Simulation summary

- dried amorphous SiO2, with strained, exposed Si and 1.4 free OH per nm², O atom (in C8H11O2Si; bonded to C and Si; one of 2 alike) of reacted SiPh(OMe)3 (split into C8H11O2Si (on O) and CH3O (on Si)), coverage 0.69 per nm²: r2SCAN on r2SCAN+rVV10 geometries (remark: one small patch, and a learned potential made the glass; the surface is metastable, as it has a lower form; other products may be lower) Bader charge on O in the ground state -1.39 e, Bader charge on O in the core-hole state, including the charge of the hole -0.78 e, adsorbate's uptake of Bader electrons in response to core ionisation (overstates the charge transfer) 0.08, CLS_max − CLS_min for O 1s over like atoms (initial state) 0.09 eV